DFT results

Calculations on interstitial O$_2$ in a-InGaZnO$_4$ (cooling rate 270 K/ps) (mean over sites beside voids) with DD-PBE0 (remark: a learned potential made the glass; not checked against measurements, and a related check on crystals missed) yield an effective U of the defect of 0.45 eV. With r2SCAN, we obtain for substitutional C at the Si site near the interface between SiO$_2$ and the polar faces of 4H-SiC (z = 5.8 Å on the 4H-SiC side of interface 1 (Si-face (0001) 4H-SiC against SiO$_2$), bonded to 4 C atoms) (remark: one site in one model; the same calculation in HSE06 missed its lab check) a U_eff (q = 0) of 3.46 eV.